{"compound": "individual Ga atom on the (100) surface of W", "method": "transition-state theory on RPBE with r²SCAN+rVV10's prefactor", "remark": "the same calculation in r2SCAN+rVV10 missed its lab check on barriers", "site-to-site jump frequency per path along the easiest direction at 25 °C [s⁻¹]": 1e-05, "site-to-site jump frequency per path along the easiest direction at 100 °C [s⁻¹]": 0.037, "site-to-site jump frequency per path along the easiest direction at 250 °C [s⁻¹]": 420, "site-to-site jump frequency per path along the easiest direction at 400 °C [s⁻¹]": 76000}
{"compound": "monoclinic HfO2", "space_group": "P21/c", "system": "Ti on Hf's site next to interstitial F, charge -1", "method": "r2SCAN", "remark": "such values missed their lab check, which had only other elements", "Hf 4f XPS binding energy shift from the pristine host (initial-state approximation, one atom 2.2 Å away from the defect center) [eV]": 0.21, "Hf 4f XPS binding energy shift from the pristine host (initial-state approximation, one atom 2.3 Å away from the defect center) [eV]": 0.01, "Hf 4f XPS binding energy shift from the pristine host (initial-state approximation, one atom 3.7 Å away from the defect center) [eV]": -0.13, "Hf 4f XPS binding energy shift from the pristine host (initial-state approximation, one atom 5.3 Å away from the defect center) [eV]": -0.27}
{"compound": "amorphous In-Ga-Zn oxide (In:Ga:Zn = 1:3:6)", "system": "H atom (of a hydroxyl; nearest O at 0.997 and 1.61 Å; its O has Zn at 1.98 Å (which has 4 O), Zn at 2.05 Å (4 O), Zn at 2.08 Å (4 O)) at interstitial H (charge +1; as a hydroxyl; nearest metals Zn at 2.4 Å, Zn at 2.4 Å, Zn at 2.5 Å, Ga at 2.6 Å and Zn at 2.6 Å)", "method": "HSE06 on r²SCAN geometries", "remark": "such values missed their lab check, which had only other elements; a learned potential made the glass", "²H QCC (C_Q) [MHz]": 0.193, "quadrupole asymmetry parameter η": 0.02}
{"compound": "interstitial Mo in amorphous Ta3N5", "system": "charge +3, Fermi level at mid-gap, mean over cells' lowest sites", "method": "HSE06 on r²SCAN geometries", "remark": "not checked against measurements; a learned potential made the glass", "formation energy with μ_Mo set to the energy of an isolated Mo atom [eV]": -7.61}
{"compound": "Cu2O", "space_group": "Pn-3m", "system": "Mg on Cu's site next to a vacancy of Cu, charge 0, atom: Mg with 4 O at 1.99 to 2.00 Å, part of the defect", "method": "r2SCAN", "ground-state Bader charge of Mg [e]": 1.68}
{"compound": "tBuNH2 adsorbed on Si(111), with one H on each top Si atom", "system": "coverage 0.87 per nm², intact", "method": "ωB97M-V//r²SCAN+rVV10", "remark": "not checked against measurements", "adsorption energy (negative if bound) [eV]": -0.31}
{"compound": "adsorbed Ti monomer on Mo(110) stretched biaxially by 1.5%", "method": "transition-state theory on r²SCAN+rVV10", "remark": "not checked against measurements", "site-to-site jump frequency per path along the easiest direction at 25 °C [s⁻¹]": 1.7e+06, "site-to-site jump frequency per path along the easiest direction at 100 °C [s⁻¹]": 3e+07, "site-to-site jump frequency per path along the easiest direction at 250 °C [s⁻¹]": 8.1e+08, "site-to-site jump frequency per path along the easiest direction at 400 °C [s⁻¹]": 5e+09}
{"compound": "Fe3(CO)9Te2 as a crystalline solid", "system": "molecular crystal, space group P-1, 2 formula units per primitive cell", "method": "rev-vdW-DF2", "remark": "this method missed its lab check on differences between like compounds; melting and decomposition are ignored; this method overstates metal-organics' vapor pressures, on average over tenfold; this functional's sublimation energies depend on the pseudopotentials", "decimal logarithm of the saturated vapour pressure in Pa at 25 °C": -1.7, "decimal logarithm of the saturated vapour pressure in Pa at 50 °C": -0.2, "decimal logarithm of the saturated vapour pressure in Pa at 100 °C": 2.2, "decimal logarithm of the saturated vapour pressure in Pa at 150 °C": 4.0, "sublimation temperature at 1 Torr vapor pressure [K]": 371}
{"compound": "amorphous Al2O3 on amorphous In3GaZn2O8", "system": "O atom (bonded to 1 H at 0.96 Å, 1 Al at 1.91 Å and 1 In at 2.11 Å; bonded to the added H; 0.6 Å into the amorphous In3GaZn2O8 from the interface) at an In vacancy with added 2 H (charge -1; 2.0 Å into the amorphous In3GaZn2O8 from the interface) in a stack", "method": "r²SCAN ΔSCF on HSE06 geometries", "remark": "atoms' shifts narrowly missed their lab check; one small model of the interface", "O 1s chemical shift relative to the same atom in the absence of the defect [eV]": 1.50}
{"compound": "a bilayer of H-MoSeTe (Te-Mo-Se from the bottom) on H-MoSeTe (Se-Mo-Te from the bottom) sliding from AbA BaB to AbA CbC stacking", "system": "sites lettered from the bottom, anions in capitals", "method": "LDA", "remark": "not checked against measurements; the LDA lacks long-range dispersion", "interlayer Eb (AbA BaB) [meV/Å^2]": 15.16}
{"compound": "amorphous In-Ga-Zn oxide (In:Ga:Zn = 2:1:2)", "system": "O atom (bonded to 1 Ga and 3 Zn at 1.91 to 2.06 Å), defect-free, quenched sample 5", "method": "LAK on r²SCAN geometries", "remark": "such values missed their lab check; a learned potential made the glass; the sign means little, as η is near 1", "¹⁷O C_Q [MHz]": -3.00}
{"compound": "perovskite CaTiO3 with 6 Sr for Ca and 6 Hf for Ti in 8 formula units", "system": "one quasi-random cell, stress-free, space group P1, pseudocubic axes a ≤ b ≤ c", "method": "PBEsol on r²SCAN+rVV10 geometries", "remark": "not checked against measurements", "mean Born effective charge Z*aa of O [e]": -2.80, "site-averaged b-axis Born effective charge of oxygen [e]": -2.80, "mean O Born charge Z* parallel to the c axis [e]": -2.75}
{"compound": "dinickel silicide", "space_group": "Pnma", "system": "substitutional Co on the Ni site, the lowest of the inequivalent sites", "method": "PBEsol on r²SCAN geometries", "remark": "not checked against measurements", "heat of solution of cobalt (references: bulk Co and bulk Ni) [eV]": 0.02}
{"compound": "titanium disilicide", "space_group": "Fddd", "system": "randomly distributed substitutional Ir on Ti sites, 2.9 per 100 lattice sites, or 9% of the Ti sites, atoms at rest, averaged over directions", "method": "r²SCAN + Kubo-Greenwood on PBEsol geometries", "residual resistivity ρ0 [μΩ-cm]": 111, "concentration-normalised residual resistivity of the defects [μΩ cm per % of sites]": 39}
{"compound": "GaN(0001) covered with ¾ Cl per top-layer Ga", "system": "one impact of a neutral 25 eV Ar atom, incident along the normal, on a line that passes 1.42 Å from Cl 1.8 Å above the top and 0.16 Å from Ga 0.1 Å below the top, slab at 0 K, depths below the host's highest atom, negative above it", "method": "r²SCAN molecular dynamics", "remark": "one trajectory, not a mean", "projectile depth in the 42.8 fs snapshot [angstrom]": -1.49, "projectile depth in the 49.3 fs snapshot [angstrom]": -1.19, "projectile depth in the 81.9 fs snapshot [angstrom]": -1.36, "projectile depth in the 118.4 fs snapshot [angstrom]": -2.67, "projectile depth in the 152.1 fs snapshot [angstrom]": -3.97, "projectile depth in the 185.8 fs snapshot [angstrom]": -5.32}
{"compound": "shorted thin-film capacitor of wurtzite-structured Al0.86B0.14N(0001) with V-terminated VN(111) as top and bottom electrodes", "system": "8 cation planes thick, ordered alloy with zigzag chains of the rarer cation, rock-salt VN strained to fit the film, single domain", "method": "PBEsol with a finer k-mesh on r²SCAN+rVV10 geometries", "remark": "the same calculation in r2SCAN+rVV10 missed its lab check; an interface reacted; sensitive to spin; includes any change in the interface's bonding", "ΔφBn on switching P from pointing toward the electrode to pointing away from it [eV]": -0.21}
{"compound": "interstitial O near the interface of amorphous HfO2 on amorphous InGaZn4O7", "system": "0.5 Å into the amorphous InGaZn4O7 from interface 1, bonded to 2 O at charge +2, bonded to 2 Hf + 1 Zn at charge -2", "method": "HSE06", "remark": "one site in one model; the defect moves or rebonds away from this site; its depth differs with its charge; this method missed its lab check; includes rebonding", "ΔQ (+2/0) [amu^½ Å]": 22.0}
{"compound": "alpha-aluminum oxide", "system": "pair made of substitutional Ga on the Al site and substitutional Ga on the Al site, charge -1, spin 1/2, about C1 symmetry, nucleus: O with 3 Al at 1.81 to 1.92 Å and 1 Ga at 2.00 Å, 2.0 Å from the atom with the most spin", "method": "r²SCAN on HSE06 geometries", "remark": "this charge is never the stable one", "CQ(¹⁷O) [MHz]": 1.80, "local spin population from Voronoi analysis [electrons]": 0.105}
{"compound": "4H-SiC", "space_group": "P63mc", "system": "Y on Si's site, on the quasi-cubic site of Si, net spin 0 μB at charge +1 and 1 μB at charge 0", "method": "HISS", "remark": "the spin is unsure; may be a broken-symmetry spin state; such values missed their lab check", "emission FWHM at 0 K for electron capture in charge state +1 [eV]": 0.38}
{"compound": "bare wurtzite ZnO(10-10)", "system": "F atom (in ClF2; bonded to Cl, and to Zn of the surface) of reacted ClF3 (split into ClF2 (on O and Zn) and F (on Zn)), coverage 0.75 per nm²", "method": "HSE06 ΔSCF on r²SCAN+rVV10 geometries", "remark": "its lab check passed, but had no case like this; other products may be lower; less sure, as electrons probably drifted into a level that the hole pulls down", "F 1s binding energy (referenced to the vacuum level of the adsorbate-free surface, calibrated to one measured line) [eV]": 689.82}
{"compound": "clean rutile SnO2 (110) surface", "system": "ordered monolayer of the sulfonic acid C12H26O3S (R-SO3H → RSO3* + H*, R = dodecyl, H* on a surface anion), 2.33 molecules per nm², 1 per cell", "method": "rev-vdW-DF2", "remark": "not checked against measurements; sensitive to the slab's thickness", "reaction energy per molecule relative to the uncoated surface and gas-phase molecules (negative = favorable) [eV]": -3.79, "reaction energy per unit area relative to the uncoated surface and gas-phase molecules (negative = favorable) [eV/nm²]": -8.8}
{"compound": "near-interface H interstitial at SiO2 on GaN(1-100)", "system": "0.1 Å into the amorphous SiO2 from interface 1, bonded to 1 N at charge +1, bonded to 1 N at charge -1", "method": "r2SCAN", "remark": "one site in one model; one charge is only metastable; the H stays a proton, with its electrons on the stack's own atoms; the same calculation in HSE06 missed its lab check", "defect transition level (0/-1) above EV of GaN [eV]": 2.37}
{"compound": "m-zirconium dioxide", "system": "pair made of substitutional Ge on the Zr site and substitutional N on the O site, charge 0, spin 1/2, on the O site with 3 Zr at a mean 2.09 Å, about C1 symmetry, nucleus: Zr with 6 O at 2.05 to 2.31 Å and 1 N at 2.25 Å, 2.25 Å from the atom with the most spin", "method": "r²SCAN on HSE06 geometries", "remark": "this charge is never the stable one; the isotropic part lacks core polarization; in a test radical the isotropic part was over 25% off the all-electron value", "anisotropic component (A∥ − A_iso)/2 of the ⁹¹Zr hyperfine tensor [MHz]": 0.76}
{"compound": "non-crystalline In–Ga–Zn oxide with [In]:[Ga]:[Zn] = 5:1:6", "system": "O atom (bonded to 2 In and 1 Zn at 1.94 to 2.11 Å), defect-free, quenched sample 6", "method": "r²SCAN with semicore states", "remark": "such values missed their lab check; a learned potential made the glass", "¹⁷O C_Q [MHz]": 4.16}